First-principles data

crystal; symmetry; system; functional; remark; result
AgCdAlTe3; Cm; (010) facet, 6.6 Å thick film; HISS+SOC; -; calculated band gap Eg 1.98 eV
Na3MoCl6; P-31c; V substituting for Mo, 1 in 4; r2SCAN meta-GGA; -; "cell spin magnetic moment 11 μB; largest single-site spin moment (m_max) 2.292 μB"
HfCrP; Pnma; (001) surface, 11.2 Å film; PBEsol+SOC; -; net spin moment 0.11 Bohr magnetons per atom
TlNiO3; Pnma; (001) surface, 10.4 Å film; r2SCAN meta-GGA; -; workfunction 6.08 eV
BaCu2Si; Pmmn; -; HSE06 hybrid DFT; doubtful: it includes the strain energy of another functional's geometry; ΔHf -0.27 eV atom⁻¹
Hf2FeCu; Fm-3m; (110) facet, 6.7 Å thick film; r2SCAN+rVV10; -; workfunction 4.22 eV
BaPb2Nb2O8; R3m; -; HSE06 hybrid DFT; -; volume per atom 17.3 A^3/atom
Ir2Co3; I4/mmm; Ni on the Ir site (Ni_Ir), 1/10 substitution; DFT (PBEsol); -; "lattice parameter along the a axis 2.612 angstrom; unit cell dimension c 17.36 angstrom; mean distance between the dopant and its 12 nearest neighbours 2.600 angstrom; relative change in mean atomic volume -1.339 %"